DFT results

Crystal  System  Theory  Remark  Result
Cu at the Σ9 symmetric tilt grain boundary with [1-10] tilt axis and (221) habit plane in fcc Ir  solute at the most compressed Ir site of the GB, 1 atom per 0.89 nm²  r2SCAN meta-GGA  this method missed its lab check  solute segregation energy, referenced to a substitutional site in bulk Ir (negative values favour segregation) -0.17 eV
S at the coincidence interface of Ir(111) with Ta-terminated WC-type TaN(0001)  substituting for Ir 0.5 Å from the interface plane, one solute atom per 1.02 nm², matched at 16:13 surface cells, rotated by 13.9°, TaN strained by 2.7% and 2.7%  r2SCAN meta-GGA  not checked against measurements; an idealized interface, with no sites tried inside the TaN  solute segregation energy, referenced to a substitutional site in bulk Ir (negative values favour segregation) -0.85 eV
O at the Ir/TiN coincidence phase boundary with (111) planes facing each other and N-terminated TiN  energetically preferred interstitial site, solute coverage of one atom per 1.02 nm², surface unit cells matched 16:13, relative rotation 13.9°, 0.8% and 0.8% strain on TiN  r2SCAN meta-GGA  not checked against measurements; an idealized interface, with no sites tried inside the TiN  solute segregation energy, referenced to a substitutional site in bulk Ir (negative values favour segregation) -2.24 eV
Mn at the coincidence interface of Ir(111) with β-Si3N4(0001)  one solute atom per 1.60 nm², matched at 25:3 surface cells, rotated by 30°, Si3N4 strained by 3.2% and 3.2%  RPBE  not checked against measurements; an idealized interface, with no sites tried inside the Si3N4  segregation energy at the preferred site with respect to the substitutional position in bulk Ir (negative = exothermic) -0.37 eV
Al at the coincidence interface of Ir(111) with bcc Ta(110)  one solute atom per 0.77 nm², matched at 6:5 surface cells, rotated by 19.5°, Ta strained by 0.8% and -1.3%  r2SCAN meta-GGA  not checked against measurements; an idealized interface, with no sites tried inside the Ta  segregation energy at the preferred site with respect to the substitutional position in bulk Ir (negative = exothermic) -0.04 eV
F at the coincidence interface of Ir(111) with O-terminated α-quartz SiO2(0001)  one solute atom per 0.83 nm², matched at 13:4 surface cells, rotated by 13.9°, SiO2 strained by -0.4% and -0.4%  r2SCAN meta-GGA  not checked against measurements; an idealized interface, with no sites tried inside the SiO2; the partner has distorted; a lower, rearranged form isn't counted  segregation energy at the preferred site with respect to the substitutional position in bulk Ir (negative = exothermic) -3.94 eV
Cl-segregated Ir(111)/wz-AlN(000-1) coincidence interface, N-terminated  substitution at the most open Ir site, coverage one solute per 0.77 nm², 4 and 3 surface cells matched, relative rotation 30°, AlN strained 1% and 1%  r2SCAN meta-GGA  not checked against measurements; an idealized interface, with no sites tried inside the AlN  solute segregation energy, referenced to a substitutional site in bulk Ir (negative values favour segregation) -2.82 eV